DFT results

When the ligand transfer O* + SF4 → O-SF3* + F*, which hands F to a top Co atom (originally bonded to 5 O) on unpassivated CoO(100) surface (surface area of 1.42 nm² per cell) is calculated with HSE06-D3(BJ)//r2SCAN+rVV10 (remark: not checked against measurements), the reaction energy from the separated reactants to the product is -0.87 eV and the E_rxn at the lowest-energy site found, separated reactants → product is -1.18 eV.
We ran LAK on r2SCAN geometries on the 36 Ga atoms in amorphous In-Ga-Zn oxide (In:Ga:Zn = 1:2:1) (defect-free, quenched sample 3) (remark: such values missed their lab check; a learned potential made the glass) and found that its average absolute nuclear quadrupole coupling constant C_Q of ⁷¹Ga across all sites is 17.4 MHz, its average absolute nuclear quadrupole coupling constant (C_Q) of ⁷¹Ga for the 24 sites with 4-fold oxygen coordination is 17.3 MHz and its average absolute nuclear quadrupole coupling constant (C_Q) of ⁷¹Ga for the 11 sites with 5-fold oxygen coordination is 17.7 MHz.
We ran r2SCAN-D4//ωB97X-D3(BJ) on the gas-phase dissociative ionization e⁻ + Cu(NH2)(acac) → Cu(NH2)⁺ + acac + 2 e⁻ (acac: acetylacetonato) (remark: not checked against measurements) and found that its thermodynamic threshold energy at 0 K is 11.55 eV.
When dissociative ionization of gaseous SiCl₃(O₂CH) by electron impact to give SiCl₃, rearranged O₂CH⁺ and 2 outgoing electrons is calculated with ωB97M-V//ωB97X-D3(BJ) (remark: not checked against measurements), the thermodynamic threshold energy at 0 K is 12.56 eV.
When a C atom (in C9H17N2Zr; bonded to H, 2 C and Zr; one of 5 alike) of reacted ZrCp(NMe2)3 (split into C9H17N2Zr (on Ir) and C2H6N (on Ir)) on bare Ir(111) (coverage 0.98 per nm²) is calculated with PBEsol ΔSCF on r2SCAN+rVV10 geometries (remark: its lab check passed, but had no case like this; other products may be lower; a charge-transfer final state, so the main line may lie higher), the binding energy Eb of the carbon 1s level with respect to the Fermi energy after calibration to one experimental line is 284.70 eV.
We ran r2SCAN+rVV10 on an O atom (in CO; bonded to C) of the adsorbed product of the step Ru(dmbd)(CO)3 → Ru(dmbd)(CO)2* + CO* (dmbd = 2,3-dimethylbutadiene) on bare Al(111) (coverage 0.91 per nm²) (remark: the product may have lower forms) and found that its oxygen–carbon bond length is 1.15 Å and its height relative to the topmost heavy atom of the surface before adsorption is 3.2 Å.
We ran transition-state theory on optB88-vdW//r2SCAN+rVV10 on the reaction MoCp2H2 → MoH(C5H5)2* + H* (MoCp2H2 = bis(cyclopentadienyl)dihydridomolybdenum) at a full inhibitor layer of aniline (bound by aniline → C6H6N* + ½ H2; 2.6 per nm²), less one molecule per cell, on bare Mo(110) surface (1.54 nm² periodic slab, gas held at 10 Pa) (remark: not checked against measurements; assumes that the H is carried off; with estimated vibrations) and found that its log10 of the net rate per site in s⁻¹ at 150 °C, ignoring competing reactions is 4.2, its log10 of the net rate per site in s⁻¹ at 250 °C, ignoring competing reactions is 4.2 and its log10 of the net rate per site in s⁻¹ at 350 °C, ignoring competing reactions is 4.1.
We ran r2SCAN+rVV10 on (Na, Y)-codoped w-ZnO with Na on 8.33% and Y on 8.33% of cation sites (unstressed, disorder represented by a single Zn₄₀Na₄Y₄O₄₈ quasirandom cell) and found that its effective coordination number of zinc is 3.9, its average bond length of Zn is 1.970 Å, its effective coordination number of sodium is 4.0, its average bond length of Na is 2.221 Å, its effective coordination number of yttrium is 4.2 and its average bond length of Y is 2.154 Å.